Calculated properties

Ge₂Sc₂Te₅ (space group P3̄m1), -0.75% uniaxial deformation along [0001]
functional: rev-vdW-DF2
strain energy: 0.265 meV per atom
longitudinal stress in uniaxial tension (+) or compression (−): -0.364 GPa

lanthanum aluminium oxide (space group I4/mcm), -1.5% uniaxial deformation along [001]
functional: DFT-PBE
strain energy: 2.068 meV per atom
longitudinal stress in uniaxial tension (+) or compression (−): -3.839 GPa

CoPd₂Ni₃ (space group Amm2), (001) plane strained biaxially by -2.4%
functional: PET-OMat-S (machine-learned potential)
strain energy: 9.817 meV per atom
avg. in-plane stress (+ = tension): -5.620 GPa

IrNi2Cu2Al5 (space group Cm), +2% biaxial strain in the (001) plane, other dimensions held
functional: PET-OMat-S (machine-learned potential)
strain energy: 10.52 meV per atom
avg. in-plane stress (+ = tension): 5.793 GPa